Simulation summary

an O vacancy near the interface of nitrided SiO2 on the polar faces of 4H-SiC (3.4 Å into the amorphous SiO2 from interface 2, the C face, (000-1), of 4H-SiC against nitrided SiO2, at a site bonded to 2 Si) was studied in HISS (remark: one site in one model; shallow levels aren't counted), where its stable net charge throughout the forbidden gap of the 4H polytype of SiC equals 0.00 e.